Computed values

Q: What does r2SCAN+rVV10 with HSE06 band edges give for R-3m KBiS2(11-20) on P63mc CdSe(10-10)?
A: The band offset VBM(KBiS$_2$) − VBM(CdSe) is -0.378 eV and the band offset CBM(KBiS$_2$) − CBM(CdSe) is -0.143 eV.

Q: What does DFT-r2SCAN give for orthorhombic Zr-Pd-Au compound ZrPdAu$_2$ (space group Pmmn, no. 59)?
A: The minimum matching area A$_{min}$ on diamond(001) for a misfit tolerance of 2% is 38 Å² and the film strain on (001) diamond in the best-matching simple epitaxial relationship is 4.1 %.